Mg2Hf2Zn3Cd (Fmmm)
functional: DFT-r2SCAN
mean distance from Cd to its 14 nearest neighbours: 3.063 Å

Cd3LaMg2 (Amm2, orthorhombic)
functional: DFT-r2SCAN
mean distance from Cd to its 14 nearest neighbours: 3.418 Å